Compound	Symmetry	Functional	Occupation n_4d per Rh atom	Occupied Rh 4d band centre relative to E_F [eV]
ScTiCoRh	P4mm	DFT-r2SCAN	8.4	-3.28